ωB97X-D3(BJ) run on O-transfer channel of the gas-phase IrCl(CO)2 + N2O reaction leading to IrOCl(CO)2 + N2 (remark: a ground state's spin is unsure) finished: length of the newly formed Ir–O bond in the first product = 1.80 Å, Mayer bond order of the new Ir-O bond in the first product = 1.52, Hirshfeld stockholder charge on the first product's iridium atom = 0.14 e
ωB97X-D3(BJ) run on the transition state of the gas-phase silylation Ir(hfac)(CO)2 + SiH4 → Ir(SiH3)(CO)2 + Hhfac, singlet path, step 1 of 2; Hhfac: hexafluoroacetylacetone (enol), hfac: hexafluoroacetylacetonate finished: length of the Ir–O bond that is cleaved in the reaction = 2.07 Å, MBO of the Ir–O bond that breaks in the reaction = 0.68, length of the H–Si bond that is cleaved in the reaction = 1.58 Å, MBO of the H–Si bond that breaks in the reaction = 0.72, Ir-Si internuclear distance for the bond formed in going from reactants to products = 2.64 Å, MBO(Ir–Si) for the bond formed during the reaction = 0.40
ωB97X-D3(BJ) run on the transition state of the gas-phase ligand exchange Ir(hfac)(CO)2 + Zn(C2H5)2 → Ir(C2H5)(CO)2 + Zn(C2H5)(hfac), singlet path; hfac: hexafluoroacetylacetonate finished: r_Ir–O (breaking bond) = 2.07 Å, MBO of the breaking Ir–O bond = 0.67, r_Zn–C (breaking bond) = 2.04 Å, MBO of the breaking Zn–C bond = 0.81, length of the forming Ir–C bond = 2.69 Å, forming-bond Ir-C Mayer BO = 0.15